First-principles data

MgNb2Rh3Sb3 (Cc, monoclinic)
functional: DFT (r2SCAN)
4d orbital population per Nb atom (occupied states): 4.1
normalized first moment of the occupied Nb 4d projected density of states about the VBM: -2.32 eV
4d orbital population per Rh atom (occupied states): 8.4
normalized first moment of the occupied Rh 4d projected density of states about the VBM: -2.95 eV
5s orbital population per Sb atom (occupied states): 1.5
normalized first moment of the occupied Sb 5s projected density of states about the VBM: -9.98 eV

Y2RuZn16 (R3m, rhombohedral)
functional: DFT (r2SCAN)
absorption cross section per unit volume of a small sphere in water from 400 to 700 nm: 15 μm²/μm³
absorption cross section per unit volume of a small sphere in water from 700 to 1350 nm: 4.0 μm²/μm³